Simulation summary

We ran r²SCAN+rVV10 on an adsorbed Ru monomer at a type-B step (triangular microfacet) on Cu(111) (remark: the adatom is metastable, as it's lower once it enters or rearranges the surface) and found that its energy at the lower step edge relative to the terrace is -0.998 eV.